Calculations on electrons in Mg2HgCdS4 (space group I-42m) with HSE06+SOC yield a thermopower at 600 K for a doping level of 1e+18 cm⁻³ of -391 μV/K, a thermopower at 600 K for a doping level of 1e+19 cm⁻³ of -202 μV/K and a thermopower at 600 K for a doping level of 1e+20 cm⁻³ of -66 μV/K.
Calculations on germanium ditelluride (space group I-42d) (evaluated at temperature T = 600 K) with r2SCAN+rVV10 yield a median phonon mean free path for heat conduction of 6.9 nm, a median group velocity of heat-carrying phonons of 1.3 km/s and a median relaxation time of heat-carrying phonons of 5.2 ps.